Cd2Se3TeZn2 [Cm] / PBEsol / volume per atom: 26.5 Å³/atom
CoMnTi2 [P4/mmm] / PBEsol / volume per atom: 12.6 Å³/atom
InGa2PAs2 [Imm2] / GFN1-xTB (tight binding) / volume per atom: 24.0 Å³/atom
Mg3O5Zn2 [C2/m] / SevenNet-0 (machine-learned potential) / volume per atom: 9.8 Å³/atom